{"compound": "Sr7In3O2", "space_group": "Cmmm", "system": "(010) surface, ending in Sr over In", "method": "r²SCAN", "work function [eV]": 2.5}
{"compound": "ZnSiAsP", "space_group": "I212121, No. 24", "system": "missing phosphorus atom, in the growth that favours it most", "method": "r2SCAN with HSE06 band edges", "formation energy with Fermi level at valence band top (charge +1) [eV]": 1.75, "formation energy with Fermi level at valence band top (charge 0) [eV]": 2.46, "formation energy with Fermi level at valence band top (charge -1) [eV]": 3.52}
{"compound": "bismuth sulfide Bi3S4", "space_group": "C2/m, No. 12", "system": "(001) surface, top layer a half-occupied layer of Bi, then S", "method": "r2SCAN+rVV10", "work function [eV]": 3.7}
{"compound": "β-magnesium molybdate", "system": "oxygen-site fluorine, site 8j at 0.14 0.36 0.61", "method": "HSE06", "transition level above valence band (+1/0) [eV]": 3.42, "transition level below conduction band (+1/0) [eV]": 1.78}
{"compound": "YCo", "space_group": "R-3m", "method": "r2SCAN+rVV10", "volume [Å³/atom]": 23}
{"compound": "Ti8CN7", "space_group": "Fm-3m", "system": "(311) surface, ending in N (out of CN3) over half a plane of Ti, 3 N (out of 4 N) and 4 Ti", "method": "r²SCAN", "work function [eV]": 3.8}
{"compound": "beta-gallia", "space_group": "C2/m, No. 12", "system": "missing gallium atom adjacent to gallium-site calcium", "method": "HSE06", "remark": "Ca_Ga–v_Ga(-4) may not be converged; Ca_Ga–v_Ga can rearrange into a lower defect; v_Ga can rearrange into a lower defect", "binding energy (positive if they attract) (Ca_Ga(-1) + v_Ga(-3) → Ca_Ga–v_Ga(-4)) [eV]": -0.60}
{"compound": "magnesium cadmium telluride MgCd2Te3", "space_group": "Cc, No. 9", "system": "magnesium-site nickel", "method": "r2SCAN+rVV10 with HSE06 band edges", "emission width at 300 K (hole capture at charge -1) [eV]": 0.22}
{"compound": "BaSrMgAsP (010)", "space_group": "Cmc21, No. 36", "system": "top layer Ba, then As, from the bulk band edges", "method": "r2SCAN+rVV10", "ionization energy [eV]": 3.1}
{"compound": "NiGa5 intermetallic", "space_group": "I4/mcm, No. 140", "system": "(101) surface, top layer a half-occupied layer of Ga, then Ga, Ni, Ga, 3 Ga and Ga", "method": "r²SCAN", "surface energy [J/m2]": 0.9}
{"compound": "gallium aluminum nitride GaAl2N3", "space_group": "Cc, No. 9", "system": "hydrogen interstitial defect", "method": "DD-RSH-CAM", "transition level above valence band (+1/-1) [eV]": 3.58, "transition level below conduction band (+1/-1) [eV]": 1.76}
{"compound": "NaTb(SO4)2·H2O (10-10)", "space_group": "P3121, No. 152", "system": "top layer O, then O and O, from the bulk band edges", "method": "HSE06", "remark": "4f levels left out", "electron affinity [eV]": 1.2}
{"compound": "magnesium zinc oxide MgZn3O4", "space_group": "Pmn21, No. 31", "system": "(110) surface, top layer ZnO, then ZnO, ZnO and MgO, from the bulk band edges", "method": "r²SCAN", "ionization energy [eV]": 6.5}
{"compound": "romarchite (tin(II) oxide)", "system": "tin-site yttrium adjacent to oxygen-site fluorine", "method": "r²SCAN", "remark": "F_O–Y_Sn(+2) has rearranged away from the named sites; F_O–Y_Sn(0) has rearranged away from the named sites", "transition level above valence band (+2/0) [eV]": 0.10}
{"compound": "epsilon-trinickel nitride", "system": "neutral missing nickel atom, Ni-rich", "method": "r²SCAN", "unrelaxed formation energy [eV]": 0.90, "change of net moment [μB]": 0.0}
{"compound": "CoB4O7 (cobalt tetraborate)", "space_group": "Cmcm, No. 63", "system": "(001) surface, top layer a half-occupied layer of O, then a half-occupied layer of B, a half-occupied layer of O and CoB2O3", "method": "r2SCAN+U", "outer atoms move out from slab middle (O) [Å]": 0.16}